Relaxed structures from a DFT study of W on C's site at the 30° Shockley partial in C (Fd-3m)

They can include metastable forms and reference structures, such as a clean host or a free molecule. Learned potentials proposed many of the starting structures, and made any amorphous part.

The defect in the perfect supercell (C575W, charge -1, net moment 1 μB), relaxed in r2SCAN:
576
Lattice="13.0796 -12.3316 0 13.0796 12.3316 0 0 0 10.0687" pbc="T T T"
C 13.08 -10.788 0.001
C 14.531 -10.278 0.001
C 10.173 -8.729 0.001
C 14.528 -8.738 0.001
C 11.625 -8.218 0
C 15.977 -8.228 0.001
C 7.266 -6.676 0
C 11.623 -6.678 0
C 15.972 -6.686 0.003
C 8.718 -6.163 0
C 13.074 -6.166 0.001
C 17.416 -6.177 0.007
C 8.718 -4.623 0
C 13.07 -4.625 0.001
C 17.377 -4.622 0.03
C 5.815 -4.109 0
C 10.17 -4.111 0
C 14.518 -4.111 0.003
C 18.806 -4.123 0.018
C 5.814 -2.568 0
C 10.171 -2.57 0
C 14.525 -2.569 0.001
C 23.255 -2.567 0.008
C 2.909 -2.055 0
C 7.267 -2.056 0
C 11.624 -2.058 0
C 15.977 -2.053 0.001
C 20.328 -1.97 0.018
C 2.907 -0.515 0
C 7.267 -0.515 0
C 11.626 -0.518 0
C 15.981 -0.511 0.001
C 20.323 -0.457 0.03
C 24.711 -0.508 0.001
C 0.002 0.001 0.001
C 4.36 -0.002 0
C 8.72 -0.003 0
C 13.079 -0.003 0
C 17.434 0.007 0.001
C 21.801 0.025 0.007
C 4.358 1.537 0
C 8.721 1.537 0
C 13.081 1.538 0
C 17.436 1.548 0.001
C 21.8 1.557 0.003
C 10.177 2.046 0
C 5.812 2.05 0.001
C 14.534 2.054 0
C 18.888 2.069 0.002
C 23.255 2.066 0.001
C 5.809 3.588 0.001
C 10.181 3.583 0.003
C 14.536 3.595 0
C 18.89 3.606 0.001
C 7.267 4.104 0.003
C 11.634 4.102 0.001
C 15.988 4.112 0
C 20.345 4.117 0
C 7.265 5.647 0.008
C 11.639 5.643 0.003
C 15.99 5.653 0
C 13.09 6.162 0.001
C 17.442 6.169 0
C 13.095 7.705 0.003
C 17.443 7.709 0
C 14.542 8.22 0
C 14.537 9.762 0
C 11.631 10.277 0.003
C 8.761 6.111 0.053
C 10.238 8.199 0.053
C 8.876 7.596 0.248
C 12.352 -10.275 1.259
C 12.351 -8.734 1.259
C 16.709 -8.738 1.259
C 9.445 -8.216 1.259
C 13.802 -8.222 1.26
C 9.444 -6.677 1.259
C 13.798 -6.681 1.26
C 18.159 -6.684 1.26
C 6.54 -6.162 1.258
C 10.896 -6.165 1.259
C 15.247 -6.169 1.262
C 6.541 -4.622 1.258
C 10.895 -4.624 1.259
C 15.235 -4.625 1.269
C 19.612 -4.633 1.257
C 7.992 -4.109 1.258
C 12.345 -4.112 1.259
C 16.674 -4.112 1.272
C 21.091 -4.125 1.31
C 3.636 -2.568 1.258
C 7.993 -2.569 1.258
C 12.348 -2.571 1.259
C 16.699 -2.567 1.263
C 21.078 -2.56 1.257
C 5.088 -2.055 1.258
C 9.445 -2.057 1.258
C 13.801 -2.056 1.259
C 22.528 -2.052 1.259
C 18.157 -2.049 1.259
C 0.73 -0.513 1.259
C 5.087 -0.515 1.259
C 9.446 -0.517 1.258
C 13.804 -0.515 1.259
C 18.158 -0.503 1.263
C 22.526 -0.506 1.26
C 2.181 0 1.259
C 6.54 -0.002 1.259
C 10.901 -0.006 1.258
C 15.257 0.001 1.259
C 19.608 0.036 1.272
C 23.981 0.004 1.259
C 2.18 1.541 1.259
C 6.54 1.537 1.259
C 10.903 1.532 1.259
C 15.259 1.542 1.259
C 23.98 1.546 1.259
C 19.611 1.564 1.268
C 7.994 2.048 1.26
C 12.356 2.049 1.259
C 3.632 2.053 1.259
C 16.711 2.059 1.259
C 21.07 2.068 1.262
C 7.997 3.585 1.262
C 12.359 3.59 1.26
C 16.713 3.6 1.259
C 21.071 3.605 1.26
C 5.083 4.106 1.259
C 9.463 4.078 1.277
C 13.812 4.107 1.259
C 18.165 4.118 1.259
C 9.471 5.595 1.286
C 13.815 5.649 1.26
C 18.167 5.657 1.258
C 10.923 6.149 1.271
C 6.537 6.162 1.259
C 15.266 6.166 1.259
C 10.961 7.703 1.286
C 15.269 7.708 1.259
C 12.389 8.217 1.277
C 16.718 8.223 1.258
C 12.364 9.763 1.262
C 13.813 10.277 1.26
C 13.079 -10.79 2.517
C 14.532 -10.277 2.517
C 10.171 -8.732 2.518
C 14.53 -8.736 2.518
C 11.623 -8.22 2.518
C 15.983 -8.223 2.518
C 7.266 -6.675 2.517
C 11.622 -6.679 2.518
C 15.979 -6.681 2.518
C 8.718 -6.163 2.517
C 13.072 -6.167 2.518
C 17.433 -6.168 2.518
C 8.718 -4.623 2.517
C 13.068 -4.625 2.52
C 17.427 -4.625 2.52
C 5.816 -4.109 2.517
C 10.169 -4.111 2.517
C 14.516 -4.112 2.521
C 18.886 -4.113 2.516
C 5.815 -2.568 2.517
C 10.171 -2.571 2.517
C 14.525 -2.569 2.519
C 18.89 -2.568 2.515
C 23.258 -2.568 2.519
C 2.911 -2.054 2.518
C 7.267 -2.056 2.517
C 11.623 -2.058 2.517
C 15.978 -2.053 2.519
C 20.345 -2.049 2.516
C 2.909 -0.513 2.517
C 7.267 -0.516 2.517
C 11.626 -0.52 2.517
C 15.981 -0.511 2.519
C 20.342 -0.502 2.519
C 24.708 -0.512 2.517
C 0.002 0.001 2.518
C 4.361 0 2.517
C 8.72 -0.005 2.517
C 13.079 -0.003 2.517
C 17.434 0.006 2.519
C 21.798 0.006 2.518
C 4.36 1.54 2.517
C 8.722 1.533 2.518
C 13.082 1.536 2.517
C 17.436 1.548 2.519
C 21.798 1.548 2.518
C 10.18 2.039 2.522
C 5.813 2.052 2.517
C 14.534 2.054 2.517
C 18.888 2.071 2.521
C 23.252 2.059 2.518
C 5.813 3.593 2.517
C 10.184 3.571 2.525
C 14.537 3.595 2.517
C 18.89 3.607 2.52
C 7.268 4.104 2.518
C 11.636 4.098 2.521
C 15.989 4.112 2.517
C 20.345 4.118 2.518
C 7.267 5.646 2.519
C 11.642 5.641 2.522
C 15.992 5.653 2.517
C 8.727 6.149 2.528
C 13.095 6.161 2.521
C 17.443 6.17 2.517
C 13.107 7.706 2.524
C 17.445 7.71 2.517
C 10.191 8.219 2.527
C 14.55 8.22 2.522
C 14.541 9.763 2.518
C 11.632 10.277 2.518
C 8.721 7.706 2.552
C 12.352 -10.276 3.776
C 12.351 -8.735 3.776
C 16.711 -8.736 3.776
C 9.444 -8.218 3.776
C 13.803 -8.222 3.776
C 9.444 -6.678 3.776
C 13.8 -6.681 3.776
C 18.162 -6.682 3.776
C 6.54 -6.161 3.776
C 10.895 -6.165 3.776
C 15.252 -6.167 3.776
C 6.541 -4.622 3.776
C 10.893 -4.625 3.776
C 15.248 -4.625 3.776
C 19.615 -4.626 3.776
C 7.992 -4.109 3.776
C 12.343 -4.112 3.776
C 16.703 -4.112 3.776
C 21.078 -4.115 3.776
C 3.639 -2.568 3.776
C 7.993 -2.57 3.776
C 12.347 -2.571 3.776
C 16.707 -2.568 3.776
C 21.072 -2.566 3.776
C 5.089 -2.055 3.776
C 9.445 -2.058 3.776
C 13.8 -2.056 3.776
C 18.163 -2.054 3.776
C 22.528 -2.053 3.776
C 0.73 -0.513 3.776
C 5.088 -0.514 3.776
C 9.447 -0.519 3.776
C 13.803 -0.515 3.776
C 18.162 -0.51 3.776
C 22.526 -0.51 3.776
C 2.182 0 3.776
C 6.54 -0.002 3.776
C 10.902 -0.009 3.776
C 15.256 0.001 3.776
C 19.616 0.009 3.776
C 23.98 0.002 3.776
C 2.18 1.541 3.776
C 6.54 1.538 3.776
C 10.905 1.526 3.776
C 15.258 1.542 3.776
C 23.979 1.543 3.776
C 19.616 1.552 3.776
C 7.995 2.049 3.776
C 12.358 2.046 3.776
C 3.633 2.054 3.776
C 16.71 2.06 3.776
C 21.071 2.062 3.776
C 7.996 3.588 3.776
C 12.362 3.586 3.776
C 16.713 3.601 3.776
C 21.071 3.602 3.776
C 5.085 4.108 3.776
C 9.454 4.094 3.776
C 13.814 4.106 3.776
C 18.165 4.12 3.776
C 9.454 5.637 3.776
C 13.819 5.647 3.776
C 18.167 5.658 3.776
C 6.538 6.162 3.776
C 10.911 6.158 3.776
C 15.27 6.165 3.776
C 10.916 7.705 3.776
C 15.276 7.708 3.776
C 12.371 8.219 3.776
C 16.722 8.223 3.776
C 12.361 9.763 3.776
C 13.812 10.277 3.776
C 13.079 -10.79 5.034
C 14.532 -10.277 5.034
C 10.171 -8.732 5.034
C 14.53 -8.736 5.034
C 11.623 -8.22 5.034
C 15.983 -8.223 5.034
C 7.266 -6.675 5.034
C 11.622 -6.679 5.034
C 15.979 -6.681 5.033
C 8.718 -6.163 5.034
C 13.072 -6.167 5.033
C 17.433 -6.168 5.033
C 8.718 -4.623 5.034
C 13.068 -4.625 5.031
C 17.427 -4.625 5.032
C 5.816 -4.109 5.035
C 10.169 -4.111 5.034
C 14.516 -4.112 5.03
C 18.886 -4.113 5.035
C 5.815 -2.568 5.034
C 10.171 -2.571 5.034
C 14.525 -2.569 5.032
C 18.89 -2.568 5.036
C 23.258 -2.568 5.032
C 2.911 -2.054 5.034
C 7.267 -2.056 5.034
C 11.623 -2.058 5.035
C 15.978 -2.053 5.032
C 20.345 -2.049 5.035
C 2.909 -0.513 5.034
C 7.267 -0.516 5.034
C 11.626 -0.52 5.035
C 15.981 -0.511 5.032
C 20.341 -0.502 5.032
C 24.708 -0.512 5.034
C 0.002 0.001 5.034
C 4.361 0 5.034
C 8.72 -0.005 5.034
C 13.079 -0.003 5.034
C 17.434 0.006 5.032
C 21.798 0.006 5.033
C 4.36 1.54 5.034
C 8.722 1.533 5.033
C 13.082 1.536 5.034
C 17.436 1.548 5.032
C 21.798 1.548 5.033
C 10.18 2.039 5.029
C 5.813 2.052 5.034
C 14.534 2.054 5.034
C 18.888 2.071 5.03
C 23.252 2.059 5.034
C 5.812 3.593 5.034
C 10.184 3.572 5.027
C 14.537 3.595 5.034
C 18.89 3.607 5.031
C 7.268 4.104 5.033
C 11.636 4.098 5.03
C 15.989 4.112 5.034
C 20.345 4.118 5.033
C 7.267 5.646 5.032
C 11.642 5.641 5.029
C 15.992 5.653 5.034
C 8.727 6.149 5.024
C 13.095 6.161 5.03
C 17.443 6.17 5.035
C 8.721 7.706 4.999
C 13.107 7.706 5.027
C 17.445 7.71 5.035
C 10.191 8.219 5.024
C 14.55 8.22 5.029
C 14.541 9.763 5.033
C 11.632 10.277 5.033
C 21.092 -4.124 6.241
C 12.352 -10.275 6.292
C 12.351 -8.734 6.292
C 16.709 -8.738 6.292
C 9.445 -8.216 6.292
C 13.802 -8.222 6.292
C 9.444 -6.677 6.292
C 13.799 -6.681 6.291
C 18.159 -6.684 6.291
C 6.54 -6.162 6.293
C 10.896 -6.165 6.292
C 15.247 -6.168 6.289
C 6.541 -4.622 6.293
C 10.895 -4.624 6.292
C 15.235 -4.625 6.282
C 19.612 -4.633 6.294
C 7.992 -4.109 6.293
C 12.345 -4.112 6.292
C 16.674 -4.112 6.279
C 3.636 -2.568 6.293
C 7.993 -2.569 6.293
C 12.348 -2.571 6.292
C 16.699 -2.567 6.288
C 21.078 -2.56 6.294
C 5.088 -2.055 6.293
C 9.445 -2.057 6.293
C 13.801 -2.056 6.292
C 22.528 -2.052 6.292
C 18.157 -2.049 6.292
C 0.73 -0.513 6.292
C 5.087 -0.515 6.293
C 9.446 -0.517 6.293
C 13.804 -0.515 6.292
C 18.158 -0.503 6.288
C 22.527 -0.506 6.291
C 2.181 0 6.292
C 6.54 -0.002 6.292
C 10.901 -0.006 6.293
C 15.256 0.001 6.292
C 19.608 0.036 6.279
C 23.981 0.004 6.292
C 2.18 1.541 6.292
C 6.54 1.537 6.292
C 10.903 1.532 6.292
C 15.259 1.542 6.292
C 23.98 1.546 6.292
C 19.611 1.564 6.282
C 7.994 2.048 6.291
C 12.356 2.049 6.292
C 3.632 2.053 6.292
C 16.711 2.059 6.292
C 21.07 2.068 6.289
C 7.997 3.585 6.289
C 12.359 3.59 6.292
C 16.713 3.6 6.292
C 21.071 3.605 6.291
C 5.083 4.106 6.292
C 9.462 4.078 6.275
C 13.812 4.107 6.292
C 18.165 4.118 6.292
C 9.471 5.595 6.266
C 13.815 5.649 6.292
C 18.167 5.657 6.293
C 10.923 6.149 6.28
C 6.538 6.162 6.292
C 15.266 6.166 6.292
C 10.961 7.703 6.265
C 15.269 7.708 6.292
C 12.389 8.217 6.274
C 16.718 8.223 6.293
C 12.364 9.763 6.289
C 13.813 10.277 6.291
C 8.876 7.596 7.303
C 15.972 -6.686 7.548
C 17.416 -6.176 7.545
C 17.378 -4.622 7.522
C 14.518 -4.111 7.549
C 18.806 -4.122 7.534
C 23.255 -2.567 7.543
C 15.977 -2.053 7.55
C 20.328 -1.97 7.533
C 20.323 -0.456 7.521
C 17.434 0.007 7.55
C 21.801 0.025 7.545
C 21.8 1.557 7.548
C 18.888 2.069 7.549
C 10.181 3.583 7.548
C 7.267 4.105 7.549
C 11.634 4.102 7.55
C 7.265 5.648 7.543
C 11.639 5.643 7.548
C 8.761 6.111 7.498
C 13.09 6.162 7.55
C 13.095 7.705 7.548
C 10.238 8.199 7.498
C 11.631 10.277 7.548
C 13.08 -10.788 7.551
C 14.531 -10.278 7.551
C 10.173 -8.729 7.55
C 14.528 -8.738 7.55
C 11.625 -8.218 7.551
C 15.977 -8.228 7.55
C 7.266 -6.676 7.551
C 11.623 -6.678 7.551
C 8.718 -6.163 7.551
C 13.074 -6.166 7.551
C 8.718 -4.623 7.551
C 13.07 -4.625 7.55
C 5.815 -4.109 7.551
C 10.17 -4.111 7.551
C 5.814 -2.568 7.551
C 10.171 -2.57 7.551
C 14.525 -2.569 7.55
C 18.875 -2.557 7.553
C 2.909 -2.055 7.551
C 7.267 -2.056 7.551
C 11.624 -2.058 7.551
C 2.907 -0.515 7.551
C 7.267 -0.515 7.551
C 11.626 -0.518 7.551
C 15.981 -0.511 7.55
C 24.711 -0.508 7.55
C 0.002 0.001 7.55
C 4.36 -0.002 7.551
C 8.72 -0.003 7.551
C 13.079 -0.003 7.551
C 4.358 1.537 7.551
C 8.721 1.537 7.551
C 13.081 1.538 7.551
C 17.436 1.548 7.55
C 10.177 2.046 7.551
C 5.812 2.05 7.55
C 14.534 2.054 7.551
C 23.255 2.066 7.55
C 5.809 3.588 7.55
C 14.536 3.595 7.551
C 18.89 3.606 7.55
C 15.988 4.112 7.551
C 20.345 4.117 7.551
C 15.99 5.653 7.551
C 17.442 6.169 7.551
C 17.443 7.709 7.551
C 14.542 8.22 7.551
C 14.537 9.762 7.551
C 12.357 -10.267 8.81
C 16.7 -8.751 8.81
C 12.354 -8.73 8.81
C 9.445 -8.216 8.81
C 13.803 -8.22 8.81
C 9.445 -6.677 8.81
C 13.8 -6.68 8.81
C 18.132 -6.726 8.81
C 6.54 -6.162 8.81
C 10.897 -6.165 8.81
C 15.249 -6.168 8.81
C 19.562 -6.207 8.81
C 19.314 -4.728 8.81
C 6.541 -4.622 8.81
C 10.895 -4.624 8.81
C 15.241 -4.624 8.81
C 7.992 -4.109 8.81
C 12.346 -4.111 8.81
C 16.681 -4.109 8.81
W 21.069 -4.108 8.81
C 3.636 -2.568 8.81
C 7.993 -2.569 8.81
C 12.349 -2.571 8.81
C 16.699 -2.566 8.81
C 21.067 -2.248 8.81
C 5.088 -2.055 8.81
C 9.445 -2.056 8.81
C 13.801 -2.056 8.81
C 18.154 -2.047 8.81
C 22.545 -1.988 8.81
C 0.727 -0.515 8.81
C 5.087 -0.515 8.81
C 9.446 -0.517 8.81
C 13.804 -0.515 8.81
C 18.158 -0.503 8.81
C 22.558 -0.467 8.81
C 2.179 -0.003 8.81
C 6.54 -0.001 8.81
C 10.9 -0.005 8.81
C 15.257 0.001 8.81
C 19.607 0.029 8.81
C 23.994 0.028 8.81
C 2.176 1.536 8.81
C 6.54 1.539 8.81
C 10.902 1.534 8.81
C 15.259 1.542 8.81
C 19.612 1.559 8.81
C 23.989 1.558 8.81
C 3.626 2.046 8.81
C 7.994 2.053 8.81
C 12.356 2.05 8.81
C 16.711 2.059 8.81
C 21.071 2.066 8.81
C 7.995 3.594 8.81
C 12.358 3.591 8.81
C 16.713 3.6 8.81
C 21.072 3.604 8.81
C 5.065 4.086 8.81
C 9.455 4.1 8.81
C 13.811 4.108 8.81
C 18.165 4.117 8.81
C 9.466 5.637 8.81
C 13.814 5.65 8.81
C 18.167 5.656 8.81
C 10.914 6.156 8.81
C 15.265 6.166 8.81
C 10.919 7.693 8.81
C 15.267 7.708 8.81
C 12.365 8.216 8.81
C 16.717 8.222 8.81
C 12.355 9.76 8.81
C 13.808 10.275 8.81
C 18.875 -2.557 10.066
